First-principles data

[HISS+SOC] Pb3Sn2S4Se in I4mm (remark: doubtful: the gap is so narrow that the bands may be crossed or inverted): calculated smallest valence-to-conduction band gap at the same k-point = 0.082 eV
[HSE] (0 1 0) RbNbS3 surface in Cmc21, 12.2 Å thick film: calculated smallest valence-to-conduction band gap at the same k-point = 0.486 eV
[HSE] ScSbSe3 in R3m: calculated smallest valence-to-conduction band gap at the same k-point = 1.267 eV
[rev-vdW-DF2] (1 0 0) Ag2SnSTe2 surface in Cmc21, 6.6 Å thick film: calculated smallest valence-to-conduction band gap at the same k-point = 0.958 eV
[HSE03] MgSn4Te5 in R-3m, (11-20) surface, 4.4 Å film: calculated smallest valence-to-conduction band gap at the same k-point = 1.639 eV
[LAK] SnGe4Se4Te in R3m: calculated smallest valence-to-conduction band gap at the same k-point = 0.657 eV
[HSE] RbK4F5 in C2/m, (110) surface, 10.8 Å film: calculated smallest valence-to-conduction band gap at the same k-point = 5.888 eV
[LDA] (1 0 0) RbKMgH4 surface in I4mm, 6.1 Å thick film: calculated smallest valence-to-conduction band gap at the same k-point = 2.300 eV